Q: What does r²SCAN molecular dynamics give for the recoil ejection of F from the surface of initially bare cubic TaN(100), then modified (added F: 5.2 per nm²) (outward normal impulse on an outermost fluorine atom bound to 1 surface tantalum atom, recoil energy 6.21 eV, one trajectory in a 0.77 nm² simulation cell at 0 K) (remark: the fragment may still share charge with the slab where its flight was stopped)?
A: The magnetization integrated over the atomic spheres of the F at 7.09 fs is 0.00 Bohr magnetons, the magnetization integrated over the atomic spheres of the F at 15.59 fs is 0.00 Bohr magnetons, the magnetization integrated over the atomic spheres of the F at 24.29 fs is 0.02 Bohr magnetons, the magnetization integrated over the atomic spheres of the F at 36.88 fs is 0.35 Bohr magnetons and the magnetization integrated over the atomic spheres of the F at 51.23 fs is 0.44 Bohr magnetons.